First-principles data

compound; space group; method; remark; density [g/cm³]; experimental value
BaCrN3; Cmcm, no. 63; DFT-r2SCAN; -; 5.05; -
SrGaWO5; C2/c, no. 15; r²SCAN+U; -; 6.43; -
Li3(NH3)12AsSe4; I-43m, no. 217; r²SCAN+rVV10; -; 1.90; -
LaAg2F8; I422, no. 97; DFT-r2SCAN; -; 4.77; -
Sc3IrO7; C2221, no. 20; DFT-r2SCAN; elastically unstable; 5.89; -
Y3MnFe8; R3m; DFT-r2SCAN; -; 6.74; -
AgFeOSe; P4/nmm; DFT-r2SCAN; elastically unstable; 6.31; -
Zn2Ga3; C2/m; DFT-r2SCAN; elastically unstable; 6.86; -
ZnFeO(PO4); Cc; r²SCAN+U; -; 4.17; -
bismuth orthovanadate; C2/c, no. 15; DFT-r2SCAN; elastically unstable; 5.91; density = 6.95 g/cm³ (clinobisvanite)
LaBiO3; P21/c, no. 14; DFT-r2SCAN; -; 7.69; -
NiRuF5; C2/c, no. 15; r²SCAN+U; -; 4.41; -